Computed values

PBEsol predicts that Pb2MnFeO6 (P4/mmm, No. 123) has a density of 9.241 g/cm³, a mean distance to the nearest neighbour of 2.067 Å, a lattice constant a of 3.818 Å, a lattice constant c of 7.658 Å and a mean distance from the Pb site to its 12 nearest neighbours of 2.702 Å.
PBE predicts that ZrSi5Ge6 (P3m1, No. 156) has a density of 4.013 g/cm³, a mean distance to the nearest neighbour of 2.441 Å, a lattice constant a of 3.976 Å, a lattice constant c of 20.17 Å and a mean distance from the Zr site to its 4 nearest neighbours of 2.658 Å.